First-principles data

formula, space group, method, r2SCAN-calculated ε_inf
Ba3In2O6, I4/mmm, r2SCAN, 4.22
copper silver sulfide, No. 62, r2SCAN, 10.55
anti-Ruddlesden–Popper Bi2Ca4O, -, r2SCAN, 8.69
forsterite (dimagnesium silicate), -, r2SCAN, 2.72